- CdZnAg$_2$Pd$_4$ (P4/mmm): HSE06 bulk elastic modulus 124 GPa
- YInPt2O7 (Imma): PBEsol lowest optical phonon frequency at Γ (imaginary shown as negative) 86.93 cm-1
- Ga$_3$AuSc$_3$Ge$_2$ (P$\bar{6}$2m): MACE-MPA-0 (machine-learned potential) Voigt–Reuss–Hill shear modulus 33.91 GPa, E$_{VRH}$ 91.17 GPa, elastic constant C$_{11}$ 126.5 GPa, elastic constant C$_{12}$ 85.66 GPa, elastic constant C$_{13}$ 73.04 GPa, elastic constant C$_{33}$ 164.7 GPa
- CdHf$_3$C$_2$ (P6$_3$/mmc): PET-MAD-S 1.6 (machine-learned potential) elastic constant C$_{44}$ 49.47 GPa, ν$_{VRH}$ 0.270, v$_L$ (polycrystal) 4.539 km/s, transverse sound velocity v$_t$ of the polycrystalline aggregate 2.549 km/s, θ$_D$ from elastic constants 336.8 K
- AgInZnGeTe4 (I-4): r²SCAN volumetric mass density 5.381 g/cm^3, average nearest-neighbor distance 2.726 Å, cell length a 6.534 Å, c 12.59 Å, mean In-site bond distance (CN = 4) 2.819 Å
- Cu$_3$Ni$_4$Co (Cmmm): PET-OMat-S (machine-learned potential) ΔH$_f$ 0.1 eV/atom
- AgCsBr$_2$ (P4/nmm): HSE12s theoretical VBM–CBM gap 3.2 eV
- ScSb$_3$Se$_4$Te$_2$ (Cm): mTASK m$_e$* 0.33 mₑ
- Li4FeN2 (Immm): PBEsol+SOC magnetization M 0.3 Bohr magnetons per atom
- MoMgPb$_2$O$_6$ (C2/m): AM05 average volume per atom 13 Å³ per atom
- FeRu3Al12 (Amm2), -2.25% biaxial strain in the (001) plane, other dimensions held: SevenNet-0 (machine-learned potential) elastic strain energy 10.62 meV/atom, average in-plane normal stress (+ tensile, − compressive) -4.988 GPa
- BaAgGa2 (Cmcm): PET-OMAD-S (machine-learned potential) lowest optical phonon frequency at Γ (imaginary shown as negative) 47.22 cm-1
- AgCoS2 (P63/mmc): PBEsol E$_{onset}$ (α = 10 μm⁻¹) 0.961 eV, optical reflectance for 589 nm light 44.37 %, index of refraction at 589 nm 3.958, extinction coefficient k at 589 nm 1.969, index of refraction at 193 nm 1.697, extinction coefficient k at 193 nm 1.367
- Cd$_5$MgSe$_3$Te$_3$ (Pm): PBEsol ΔH$_f$ -0.6 eV/atom
- TaScP$_2$ (P4/mmm): PBEsol D(E) averaged from about 0.2 eV below to about 0.2 eV above E$_F$ 0.473 states/eV per atom, Fermi velocity averaged over the Fermi surface 6.947 10⁵ m/s
- IrB (P$\bar{6}$m2): PBEsol D(E) averaged from about 0.2 eV below to about 0.2 eV above E$_F$ 0.407 states/eV per atom, Fermi velocity averaged over the Fermi surface 4.434 10⁵ m/s